Within r2SCAN meta-GGA, CuAl (Pm-3m) (no spin) is found to have a formation energy of -0.17 eV/atom. In the lab, CuAl (η2, C2/m) shows a formation enthalpy of -39.9 kJ/mol. CsCu3S2 (P-3m1) was studied in r2SCAN meta-GGA, where its formation energy equals -0.62 eV/atom. MgZr6Sn (P-6m2) was studied in DFT (PBEsol), where its formation energy equals -0.21 eV/atom. Cu2MnTe3 (P21/m) was studied in r2SCAN meta-GGA, where its formation energy equals -0.24 eV/atom. Within r2SCAN meta-GGA, Sc3RhSi3 (Pnma) is found to have a formation energy of -1.01 eV/atom. Within r2SCAN meta-GGA, Ca3H5Cl (Cmcm) is found to have a formation energy of -1.01 eV/atom. Bi4ZrSi5O18 (Pm) was studied in HSE06 hybrid DFT, where its formation energy equals -2.34 eV/atom. ZrTa3N6 (Pmc2_1) was studied in r2SCAN meta-GGA, where its formation energy equals -1.35 eV/atom. LiBa4CaSi8B4O28 (Fmm2) was studied in DFT (PBEsol), where its formation energy equals -2.85 eV/atom. cubic Laves phase ErAl2 was studied in r2SCAN meta-GGA, where its formation energy equals -0.58 eV/atom. Within r2SCAN meta-GGA, KLuMgSe3 (Cmcm) is found to have a formation energy of -1.76 eV/atom. Within r²SCAN+rVV10, LaInSe3 (Pnma) is found to have a formation energy of -1.51 eV/atom.